Computed values

Task: estimate the transition-state theory on HSE06-D3(BJ)//r2SCAN+rVV10 (no better than guessing on published processes) result for the initial uptake of bis(acetylacetonato)dicarbonylruthenium with no inhibitor on wz-CoO(0001) (5.7 μ2-OH per nm², standing in for Co's native oxide) compared with amorphous SiO<sub>2</sub> (4.1 OH per nm²) (under 10 Pa of precursor) (remark: r2SCAN+rVV10 missed its lab check on sticking probabilities; first steps on ideal surfaces, not a film's selectivity; one patch of a glass that a learned potential made; the slab has a lower form; this approach missed its lab check on selectivity; uptake on SiO2 is rough; uptake on oxidised Co may be too low).
Answer: log10 of the uptake rate on oxidised Co over that on SiO2 (250 °C) 2.3 and log10 of the uptake rate on oxidised Co over that on SiO2 (350 °C) 0.4